| compound | space group | functional | result |
|---|---|---|---|
| In3 S2 Se2(2 0 1) surface | C2/m | DFT-r2SCAN | workfunction 4.14 eV |
| Ac1 Mg4 Tl2 | P4<sub>2</sub>/mnm | r²SCAN, with independent particles | imaginary refractive index k of the film at 193 nm 1.70; optical constant n of the film at a wavelength of 193 nm 0.44 |
| La2Mg6Sn3 | P-62m | DFT-r2SCAN | magnetic moment per atom 0.00 Bohr magnetons per atom |
| Cd2 S1 Te2 Zn1 | Cmc2<sub>1</sub> | phonons at Γ and the response to a field (r²SCAN+rVV10) | low-frequency dielectric constant used as input to AMSET 10.3; effective phonon energy for polar optical scattering 25 meV |